DFT results

r²SCAN+rVV10 run on MgZnSe₂ (space group P-4m2, tetragonal), Cr substituting for Mg (Cr_Mg), ordered phase of the alloy finished: nearest-neighbour Cr–Se distance, charge state +2 = 2.37 Å, displacement of Cr from the lattice site in charge state +2 = 0.01 Å, nearest-neighbour Cr–Se distance, charge state +1 = 2.45 Å, displacement of Cr from the lattice site in charge state +1 = 0.04 Å, nearest-neighbour Cr–Se distance, charge state 0 = 2.52 Å, displacement of Cr from the lattice site in charge state 0 = 0.02 Å